Calculated properties

Compound, Space group, Case, expt., Method, Remark, Formation energy per atom [eV/atom]
K2TaNbO6, P4/mmm, -, -, revPBE, -, -2.51
LiAuCuIn, F-43m, -, -, PET-OMAD-S (machine-learned potential), -, -0.28
Al4As3P, P-43m, -, -, DFT (PBE), -, -0.52
BiSi2NbO8, I-4m2, -, -, DFT (PBE), -, -2.24
ZrTa2C3, P-3m1, -, -, DFT (r2SCAN), -, -0.88
Cd4SnSiO8, F-43m, -, -, DFT (r2SCAN), -, -1.68
Co4MnW3P4, Pm, -, -, DFT (PBE), -, -0.48
iridium dioxide, P4_2/mnm, -, formation enthalpy = -242 kJ/mol, DFT (PBE), doubtful: it includes the strain energy of another functional's geometry, -0.82
Sn8Ge4PbSi3, P3m1, -, -, PET-OMAD-S (machine-learned potential), -, 0.15
TiNb3Mo2C3, P3m1, -, -, DFT (r2SCAN), -, -0.51
Ba2PbZr2TiO9, P3m1, -, -, DFT (PBE), -, -2.98
Al3In3Se4S2, -, sheet, -, DFT (r2SCAN), -, -0.79
TiCoGe, P31m, -, -, PET-OMat-S (machine-learned potential), -, -0.60
ordered PdSi0.25Ge0.75, P2_1/m, -, -, optB86b-vdW, doubtful: it includes the strain energy of another functional's geometry, -0.47
CsRbTl2Cl6, F-43m, -, -, PET-OMat-S (machine-learned potential), -, -1.47
Y4Hf3SnO14, R-3m, -, -, TPSS, -, -3.39